Calculated properties

We ran rev-vdW-DF2 on SnCuS2 (P4mm) and found that its DOS within ~0.2 eV of EF is 0.359 states/eV per atom and its mean Fermi speed is 5.907 10⁵ m/s.